Calculated properties

formula & method & remark & distance to the nearest Cu atom (at the easiest hop's saddle) [Å] & height above the clean surface's outermost atom (at the easiest hop's saddle) [Å] & Bader charge (at the easiest hop's saddle) [e] & magnitude of its Hirshfeld spin moment (at the easiest hop's saddle) [μB] \\
\hline
isolated Co_ad on Cu(100) with a 1/4 ML S adlayer & r2SCAN+rVV10 & the added element's arrangement is assumed & 2.31 & 0.39 & 0.50 & 2.06 \\